amorphous HfO$_2$ bearing 6.7 OH groups per square nanometer, Cl atom (bonded to Hf of the surface) of reacted SiMe2Cl2 (split into C2H6ClSi (on O) and Cl (on Hf)), adsorbate coverage of 0.84 per nm² | r2SCAN ΔSCF on r2SCAN+rVV10 geometries (remark: not checked against measurements; one small patch, and a learned potential made the glass; other products may be lower) | core-level Cl 2p3/2 binding-energy shift (relative to Cl bonded to Si in gaseous SiMe2Cl2) -3.01 eV | initial-state part of the Cl 2p3/2 shift (relative to Cl bonded to Si in gaseous SiMe2Cl2) -1.66 eV | final-state (screening) part of the Cl 2p3/2 shift (relative to Cl bonded to Si in gaseous SiMe2Cl2) -1.35 eV
(101) surface of α-cristobalite SiO$_2$ with 4.9 Q³ silanols per nm², reaction O-Sc(C5H5)2* + H2O → O-Sc(C5H5)(OH)* + CpH (co-reactant's ligand exchange; following O-H* + ScCp3 → O-Sc(C5H5)2* + CpH; the grafted Sc is bonded to one O and one OH of the surface), 1.63 nm² supercell | HSE06-D3(BJ)//r2SCAN+rVV10 (remark: r2SCAN+rVV10 missed its lab check on barriers) | energy barrier relative to the adsorbed reactants 1.10 eV | saddle-point energy relative to the reactant asymptote -0.01 eV | reverse barrier from the adsorbed products 0.45 eV